Formula & Symmetry & System & Functional & Remark & Result \\
\hline
bare Al(111) & - & gain peak (mostly the antisymmetric C-H stretch of CH3 bonded to N; the 4th highest in wavenumber of 5 such) in the infrared difference spectrum (after less before, reacting groups only, field normal to the surface, 20 cm-1 line width) of the step Hf(NMe2)4 → Hf(NMe2)3* + NMe2*, 1.1 nm² cell & r2SCAN+rVV10 & not checked against measurements; the product may have lower forms & infrared intensity gained (per cell, as that of one line of the same height) 34 km/mol \\
ordered inverse spinel zinc orthostannate & P4$_1$22 & Al replacing Sn (AlSn) & DFT-HSE06 & - & distance from the Al atom to its nearest neighbour, O (charge +1) 1.86 Å; displacement of the Al atom from the lattice site (charge +1) 0.26 Å; distance from the Al atom to its nearest neighbour, O (charge -1) 1.90 Å; displacement of the Al atom from the lattice site (charge -1) 0.00 Å \\
O vacancy with added H and OH near the interface of SiO2 on Si(001) (model 2) & - & 0.8 Å from interface 1 on the Si side & DFT-HSE06 & one site in one model; a metastable level; a lower structure may be missing; this method missed its lab check & transition level above valence band of Si (+2/+1) 0.30 eV \\
ZnInGaO4 & R3m & Ce on In's site, ordered model, charge +1, no free-carrier scattering, 1e20 defects/cm³ & r2SCAN + T-matrix and Boltzmann transport & this method missed its lab check on dopants that give free carriers; the real, disordered material conducts heat much less well & mean phonon-defect scattering rate from the mass change alone (0.5 THz) 0.00079 ns⁻¹; mean phonon-defect scattering rate from the mass change alone (1 THz) 0.013 ns⁻¹; mean phonon-defect scattering rate from the mass change alone (1.5 THz) 0.079 ns⁻¹; mean phonon-defect scattering rate from the mass change alone (2 THz) 0.31 ns⁻¹; mean phonon-defect scattering rate from the mass change alone (3 THz) 6.4 ns⁻¹; mean phonon-defect scattering rate from the mass change alone (4 THz) 6.0 ns⁻¹ \\
cubic indium oxide & - & Te replacing O (TeO), charge +1, spin 1/2, about C1 symmetry, nucleus: O with 4 In at 2.14 to 2.28 Å, 3.36 Å from the atom with the most spin & PBEsol on HSE06 geometries & this charge is never the stable one & isotropic ¹⁷O hyperfine coupling a -45.0 MHz; axial ¹⁷O hyperfine coupling b (A∥ = a + 2b) -7.85 MHz; quadrupole coupling eQVzz/h of ¹⁷O -2.20 MHz; net spin on the atom (in its Voronoi cell) 0.060 electrons \\
A-type lanthanum oxide & - & Si–Ge defect pair (SiLa–GeLa), charge 0, C1 but nearly Cs symmetry, local vibrational mode: the 2nd highest of 4 found about its light atoms & RPBE at r2SCAN's lattice & its lab check passed, but had no case like this & harmonic wavenumber 818 cm-1 \\
Al(CH3CH(CH2)CH3)(iPr-amd) adsorbed on Al/Cu-terminated η2-CuAl(001) (axes b < c < a) & - & iPr-amd: N,N'-diisopropylacetamidinate & RPBE//rev-vdW-DF2 & the same calculation in rev-vdW-DF2 missed its lab check & formation energy (against Al(s), CH4(g), NH3(g) and H2(g)) 11.12 eV \\
pristine (10$\bar{1}$0) face of AlN & - & ordered monolayer of the phosphonic acid C12H24F3O3P (R-PO(OH)2 → RPO3H* + H*, R = 12,12,12-trifluorododecyl, H* on a surface anion), 3.24 molecules/nm², 1 per cell & rev-vdW-DF2 & this kind of calculation missed its lab check; protons moved, so the layer isn't quite the equation's product & monolayer thickness (from the uncoated surface's top atom to the molecules', not counting H) 13.3 Å \\
4H-SiC & P63mc & S on C's site next to vanadium (V, which isn't a vacancy) on Si's site, 4H polytype, charge +1, spin 1, on the quasi-cubic site of C and the quasi-cubic site of Si, about C3v symmetry, nucleus: C with 4 Si at 1.93 to 1.95 Å and 1 V at 2.48 Å, 2.48 Å from the atom with the most spin & DFT-HSE06 & - & principal ¹³C hyperfine value (smallest in size) -2.34 MHz; principal ¹³C hyperfine value (middle in size) -3.20 MHz; principal ¹³C hyperfine value (largest in size) -3.20 MHz; core-polarization part of the isotropic ¹³C hyperfine coupling -0.64 MHz \\
OH-terminated α-cristobalite SiO$_2$(101) with 4.9 OH nm⁻² as single silanols & - & reaction O-InMe2* + tBuOH → O-InMe(OtBu)* + CH4 (co-reactant's ligand exchange; following O-H* + InMe3 → O-InMe2* + CH4; the grafted In is bonded to one O and one OH of the surface), lateral cell size 1.63 nm² & r2SCAN+rVV10 & this method missed its lab check on barriers & activation barrier (from the adsorbed state) 1.21 eV; transition-state energy (relative to the separated reactants) 0.13 eV; reverse barrier (from the adsorbed products) 1.43 eV \\
SiO$_2$ film on (11$\bar{2}$0)-oriented 4H-SiC & - & Si atom (bonded to 4 C at 1.87 to 1.93 Å; 3.0 Å from the defect's centre; 3.8 Å into the 4H-SiC from the interface) at a Si vacancy (charge +1; spin moment 1 μB; 2.2 Å into the 4H-SiC from the interface) in a stack & HSE06 ΔSCF & atoms' shifts narrowly missed their lab check; one small model of the interface; the mean of any spin-split line; includes a wider rearrangement of the stack; atoms move off their sites; the frozen core made Si's shifts 12% too large in test molecules & core-level Si 2p binding-energy shift (relative to the mean line inside the 4H-SiC without the defect) 0.48 eV \\
opening of the adsorbed cyclo[C(CH)CCCHCH] ring into CHC(C)CHCHC* on Al-terminated Ni$_2$Al$_3$(10$\bar{1}$1) & - & - & harmonic transition-state theory on RPBE//rev-vdW-DF2 & the saddle has no imaginary mode on a rigid slab; the barrier may be too low, as DFT didn't follow the whole path & log10 of the forward rate constant in s⁻¹ (200 °C) -0.9; log10 of the forward rate constant in s⁻¹ (300 °C) 1.6; log10 of the forward rate constant in s⁻¹ (400 °C) 3.3; log10 of the backward rate constant in s⁻¹ (300 °C) 5.2 \\
monoclinic hafnium oxide & - & vacancy–Y defect pair (VO–YHf), O site with 3 Hf ligands, mean bond length 2.08 Å, net spin moment 0 μB when the charge is -1 and 1 μB when it is -2 & DFT-r2SCAN & the pair isn't bound at some charges; one charge would lose its carrier to a band & mass-weighted displacement ΔQ between the charge states (-1/-2) 1.93 amu^½ Å; largest displacement of an atom between the charge states (-1/-2) 0.11 Å \\
wurtzite gallium nitride & P6$_3$mc & Mg–Li defect pair (MgGa–LiGa), net spin moment: 2 μB for charge +1, 1 μB for charge 0 & DFT-r2SCAN & the same atoms are lower as another defect; the spin is unsure; from an extrapolated curve; such values missed their lab check & relaxation energy (charge +1, from the geometry of charge 0) 0.68 eV; Huang Rhys factor (charge +1, from the geometry of charge 0) 17 \\
Ir(C$_2$H$_4$)$_2$(2,4-pentanedionate) adsorbed on Ir(211) with a precoverage of 7.7 O per nm² & - & 1.82 nm² cell, acac: acetylacetonate & RPBE//rev-vdW-DF2 & the same calculation in rev-vdW-DF2 missed its lab check on clean surfaces & adsorption energy (negative if bound) 0.12 eV \\
platinum & Fm$\bar{3}$m & non-close-packed step running along [11$\bar{2}$] on the (111) surface, single-layer height, without reconstruction & r2SCAN+rVV10 on rescaled PBEsol geometries & not checked against measurements; run without spin, though a magnetic state lies lower; fitted to a few narrow terraces & step-step repulsion coefficient A (in an energy per length of A/w² for terraces of width w) 1660 meV Å \\
the reaction Ta(CH3)3Cl2* → Ta(CH3)3Cl* + Cl* on Si-terminated TaSi2(10-12) precovered with 11.8 Si per nm² & - & 1.53 nm² cell & harmonic transition-state theory on optB88-vdW//rev-vdW-DF2 & the same calculation in rev-vdW-DF2 missed its lab check on clean surfaces' barriers; no saddle, as the path falls straight to the products; may be too fast, as any rise to the separated fragments isn't counted & log10 of the forward rate constant in s⁻¹ (200 °C) 12.9; log10 of the forward rate constant in s⁻¹ (300 °C) 12.9; log10 of the forward rate constant in s⁻¹ (400 °C) 12.8; log10 of the reaction probability per collision from the gas (300 °C) 0.0 \\
titanium diboride & P6/mmm & vacancy-assisted Sc migration, Ti-substitutional, in a pair with V_Ti, rich limits at Δμ$_i$ = 0 or zero vacancy formation energy, whichever is reached first, without other compounds & RPBE on r2SCAN geometries & the same calculation in r2SCAN missed its lab check; may not be converged with the cell's size; diffusion in real samples may be far faster & activation energy of diffusion with equilibrium vacancies (Ti-rich) 10.78 eV; activation energy of diffusion with equilibrium vacancies (B-rich) 7.67 eV \\
rearranged form of amorphous Si3N4 with NH2 and NH, then modified (added HF: 5.2 per nm²) & - & recoil ejection of SiF(NH2)2 from the surface, kick along the outward normal to the group SiF(NH2)2 as a whole, which has 1 Si-N bond to the surface and whose Si lies 1.87 Å below the highest atom, 1.16 nm² cell at 0 K, one trajectory after a recoil of 11.61 eV & r2SCAN molecular dynamics & a learned potential made the glass & rise of the SiF(NH2)2 (at 10.3 fs) 0.530 Å; rise of the SiF(NH2)2 (at 20.78 fs) 1.02 Å; rise of the SiF(NH2)2 (at 32.55 fs) 1.51 Å; rise of the SiF(NH2)2 (at 47.55 fs) 2.02 Å; rise of the SiF(NH2)2 (at 65.55 fs) 2.50 Å; rise of the SiF(NH2)2 (at 91.05 fs) 3.02 Å \\
non-crystalline In–Ga–Zn oxide with [In]:[Ga]:[Zn] = 5:1:6 & - & O atom (bonded to 1 In and 3 Zn; 3.12 Å from the defect) at an O vacancy holding two H (charge 0; as two H on metals; the missing O was bonded to 4 Zn; nearest metals Zn at 1.9 Å, Zn at 1.9 Å, Zn at 1.9 Å, Zn at 2.2 Å and Ga at 3.5 Å) & DFT-r2SCAN & not checked against measurements; a learned potential made the glass; with the core hole its sign may differ & initial-state O 1s binding-energy shift (relative to its element's mean in the defect-free film) 0.04 eV; initial-state O 1s binding-energy shift (relative to the same atom without the defect) -0.08 eV \\
decomposition of SiH$_3$N(CH$_3$)$_2$* to N(CH$_3$)$_2$* + SiH$_3$* on CH$_2$CHCH$_2$-covered Co/Si-terminated CoSi(100) at 3.4 CH$_2$CHCH$_2$/nm² & - & lateral cell area: 1.17 nm² & harmonic transition-state theory on r2SCAN+rVV10//rev-vdW-DF2 & the same calculation in rev-vdW-DF2 missed its lab check on clean surfaces' barriers; an adsorbed state may be short-lived; it may split as it lands; the layer rearranges into a higher form than its reference, and a lower one may exist; only an estimate, as no saddle converged; the slab's lower magnetic state isn't used; may be too fast, as any rise to the separated fragments isn't counted & log10 of the forward rate constant in s⁻¹ (200 °C) -4.5; log10 of the forward rate constant in s⁻¹ (300 °C) -1.6; log10 of the forward rate constant in s⁻¹ (400 °C) 0.4 \\
ZnEt2 adsorbed on hydroxylated α-Al2O3(1-102), with 4.1 terminal OH and 4.1 bridging OH per nm² & - & molecular adsorbate, areal density 0.82 nm⁻² & r2SCAN+rVV10 & - & shortest bond from adsorbate Zn to surface O 2.12 Å; shortest bond from adsorbate C to surface Al 2.11 Å; largest change in Zn-C bond length on adsorption 0.291 Å; largest change in C-H bond length on adsorption 0.013 Å \\
the reaction N2H4* → NH2NH* + H* on Ru(0001) precovered with 2.9 tmm per nm² & - & 1.02 nm² cell, tmm: trimethylenemethane & rev-vdW-DF2 & not checked against measurements & reaction energy (each species adsorbed separately) -0.63 eV \\
anatase titanium dioxide & - & Sc replacing Ti (ScTi), charge 0, spin 1/2, about C2v symmetry, nucleus: Sc with 6 O at 2.03 to 2.24 Å, part of the defect, 2.24 Å from the atom with the most spin & DFT-HSE06 & transition-metal guests' couplings missed their lab check; a lower, rearranged state exists & principal ⁴⁵Sc hyperfine value (smallest in size) -9.31 MHz; principal ⁴⁵Sc hyperfine value (middle in size) -9.62 MHz; principal ⁴⁵Sc hyperfine value (largest in size) -10.2 MHz; core-polarization part of the isotropic ⁴⁵Sc hyperfine coupling 0.67 MHz \\